First-principles data

Mg6GeO8 (Fm-3m) by DFT (PBEsol) -> bulk modulus B 145 GPa
Ba1 Cu1 Lu1 Se3 (Cmcm, #63) by DFT (PBEsol) -> bulk modulus B 54 GPa